Simulation summary

## SrF₂ (Fm3̄m), fluorite structure, (111)[112̄] shear, other stress components relaxed
r²SCAN results
remark: not checked against measurements; approximate; only a few wavevectors were tested
ideal strength (true stress, limited by phonon instability): 8.65 GPa
shear strain (engineering) at the first loss of stability: 23.2 %

## FeAl (Pm3̄m), tensile axis ∥ [110], all other σij = 0
r²SCAN results
remark: not checked against measurements; a lower, probably false magnetic state was set aside; run without spin, though a magnetic state lies lower at the highest stress; approximate; only a few wavevectors were tested
ideal strength (true stress, limited by phonon instability): 19.4 GPa
nominal tensile strain at the onset of instability: 7.1 %